Compound & Symmetry & System & Theory & Remark & Result \\
\hline
(100)-oriented Si slab with a 2×1 reconstruction and every dimer atom singly terminated by Br & - & one impact of a neutral 5 eV F atom, perpendicular incidence, path 0.93 Å from Br lying 2.1 Å above the top and 0.70 Å from Si lying at the top itself, slab temperature 0 K & r²SCAN molecular dynamics & not checked against measurements; one trajectory, not a mean & number of slab bonds that remain broken 0.00 \\
the reaction MoF* → Mo* + F* on Si-terminated Mo3Si(110) precovered with 14.8 Si per nm² & - & 1.35 nm² cell & r²SCAN+rVV10//rev-vdW-DF2 & this method puts whole depositions too far uphill; the surface itself rearranges; the layer rearranges into a higher form than its reference, and a lower one may exist; an adsorbed state may be short-lived; the layer has a lower arrangement that the search missed & reaction energy at infinite separation of the adsorbed species 0.28 eV \\
rhombohedral Bi$_{2}$Se$_{3}$ & R$\bar{3}$m, rhombohedral & S on the Se site, site 3a, first coordination shell 6 × Bi, average site–Bi distance 3.07 Å & HSE06 & this method missed its lab check & only stable charge state q 0.00 e \\
NbN & P$\bar{6}$m2, hexagonal & Cr diffusion by exchange with a vacancy, substituting for Nb, as a complex with a vacant Nb site & PBEsol on r²SCAN geometries & the same calculation in r2SCAN missed its lab check & Q at fixed vacancy concentration 2.99 eV \\
platinum diffusion along the Σ5 (210)[001] symmetric tilt grain boundary in fcc iridium & - & - & r2SCAN & this method missed its lab check & activation energy for diffusion along [001] (including any defect formation energy) 3.06 eV; activation energy for diffusion along [1$\bar{2}$0] (including any defect formation energy) 3.20 eV; activation energy difference relative to bulk diffusion, along the easiest direction -1.09 eV; effective boundary activation energy with segregation, Q$_{gb}$ + E$_{seg}$, minus the bulk activation energy (lowest-Q direction) -1.59 eV \\
Ge & - & lattice vacancy complexed with substitutional Sb, q = -1, S = 1, approximately C3v symmetry, experimental lattice & r²SCAN on HSE06 geometries & the ground state is unsure; probably depends on the cell's size & integrated spin density summed over all Ge sites 2.00 electrons; integrated spin density summed over all Sb sites 0.00 electrons \\
3C-SiC & F$\bar{4}$3m, cubic & Zn on the Si site, net magnetization 1 μB (q = -1), 0 μB (q = -2) & r2SCAN & such values missed their lab check & effective phonon frequency ħΩ for charge state -1 in the -1/-2 configuration coordinate diagram 47 meV; Franck–Condon shift d$_{FC}$ in charge state -2, from the geometry of charge state -1 0.33 eV; dimensionless Huang–Rhys coupling constant S for the defect relaxing in charge state -2 from its charge -1 geometry 5.2; effective phonon frequency ħΩ for charge state -2 in the -1/-2 configuration coordinate diagram 54 meV \\
amorphous In-Ga-O with In:Ga = 1:2 & - & Ga atom (bonded to 5 O at 1.86 to 2.09 Å), defect-free, melt-quenched sample 8 & r²SCAN with semicore states & such values missed their lab check; a learned potential made the glass & C_Q (e²qQ/h) of ⁷¹Ga 13.1 MHz \\
elementary step CH$_{3}$CH$_{2}$CH$_{2}$CH$_{3}$* → CH$_{3}$CH$_{2}$CH$_{2}$CH$_{2}$* + H* on the Al/Cu-terminated η2-CuAl(001) surface, with cell axes ordered b < c < a & - & - & harmonic transition-state theory on RPBE//rev-vdW-DF2 & - & base-10 logarithm of the per-site reverse rate constant in s⁻¹ at 300 °C and unit coverages -0.3; log10 of the reactive sticking coefficient at 300 °C -18.2 \\
amorphous SiO$_{2}$ with a monoclinic HfO$_{2}$(001) overlayer & - & Hf atom (bonded to 1 H at 2.06 Å and 7 O at 2.08 to 2.48 Å; bonded to the added H; 4.0 Å into the monoclinic HfO2 from the interface) at interstitial H (charge -1; 4.2 Å into the monoclinic HfO2 from the interface) in a stack & HSE06 & one small model of the interface & ground-state intrinsic atomic orbital (IAO) charge on the hafnium atom 1.48 e \\
alpha-cristobalite SiO$_{2}$ (101) surface, single silanol coverage 4.9 /nm² & - & reaction O-Co(C5H5)* + HCOOH → O-Co(O2CH)* + CpH (co-reactant's ligand exchange; following O-H* + CoCp2 → O-Co(C5H5)* + CpH; the grafted Co is bonded to one O and one OH of the surface), surface supercell of 1.63 nm² & r²SCAN+rVV10 & this method missed its lab check on barriers; a lower path may exist; a spin crossing wasn't calculated; the reference surface isn't in its lowest form & E$_{a}$,rev (from adsorbed products) 0.17 eV \\
reaction Mo(CH3C(O)CC(CH3)O)(acac)* → Mo(acac)* + CH3C(O)CC(CH3)O* on Mo(110) precovered with 11.4 O per nm² & - & 1.75 nm² cell, acac: acetylacetonate & harmonic transition-state theory on rev-vdW-DF2 & this method missed its lab check on clean surfaces' barriers; the layer rearranges into a higher form than its reference, and a lower one may exist; an adsorbed state may be short-lived; the layer has a lower arrangement that the search missed; the barrier may be too low, as DFT didn't follow the whole path & log10 k$_{f}$(200 °C) in s⁻¹ -0.9; log10 k$_{f}$(300 °C) in s⁻¹ 1.5; log10 k$_{f}$(400 °C) in s⁻¹ 3.3 \\
interstitial Be in amorphous Ti$_{38}$B$_{25}$N$_{37}$ & - & initially placed in the largest voids and relaxed, averaged over sites & PBEsol on r²SCAN geometries & not checked against measurements; a learned potential made the glass & solution energy with bulk beryllium as the reference state -0.49 eV \\
Mg_2 cluster on TiN(111) with NH at 100% of the next-layer N sites & - & lowest-energy geometry found, no chemical reaction with the support & RPBE & the same calculation in r2SCAN+rVV10 missed its lab check; an idealized termination & E$_{b}$/n relative to isolated adatoms (positive = attractive) 0.08 eV; detachment energy of one atom to an isolated adatom 0.15 eV; E/atom above the bulk metal 0.37 eV; average energy per atom needed to remove all atoms of the cluster from the surface to vacuum as free atoms 0.96 eV \\
bare bixbyite In2O3(111) & - & C atom (bonded to 3 H and N; C-N 1.44 Å) of intact adsorbed HfCp(NMe2)3, coverage 0.56 per nm² & r²SCAN ΔSCF on r²SCAN+rVV10 geometries & not checked against measurements; at best metastable, as a reacted form is lower & C 1s BE shift with respect to C attached to 3 H and one N in the free CpHf(NMe2)3 molecule -0.30 eV; initial-state C 1s binding-energy shift vs. C bound to 3 H and N in gas-phase CpHf(NMe2)3 0.63 eV; C 1s XPS shift, final-state part (ref. C bonded to 3 H and 1 N in HfCp(NMe2)3 gas) -0.93 eV \\
one C atom on free-standing graphene with a Stone-Wales defect & - & - & HSE06-D3(BJ) on r²SCAN+rVV10 geometries & r2SCAN+rVV10 missed the one such barrier measured; bonds of the sheet break open; only between two bound sites, not for getting free; leaving the opening costs more; changing places with one of the sheet's atoms may be far easier; partly strain, at r2SCAN+rVV10's lattice constant & energy barrier for crossing the sheet from the most stable site 3.43 eV \\